First-principles data

crystal, space group, system, functional, remark, highest zone-center phonon frequency [cm⁻¹]
C₃Si₂Sn₃, "Fmm2, no. 42", -, PBEsol, without LO-TO splitting, 861
Cd₄S₅Zn, "I4̄m2, no. 119", -, SevenNet-l3i5 (machine-learned potential), without LO-TO splitting, 282
Cu3Sc3SiSe8, P-4, -3.6% biaxial strain in the (001) plane, r2SCAN, without LO-TO splitting, 402
Cl₆GeK₂Zn, "R3, no. 146", "+3% equibiaxial strain in (101̄0), other strain components zero", HSE06, without LO-TO splitting, 343